DFT results

formula; space group; case; method; ionisation energy [eV]
CuPt-ordered Ga2AsSb; R3m; (11-20) surface, 10.6 Å film; r²SCAN; 4.90